Computed values

Calculations on Cd$_{13}$In$_{2}$Se$_{16}$ in I-42m with r2SCAN+rVV10 yield a net magnetic moment μ of 0.00 μB per atom.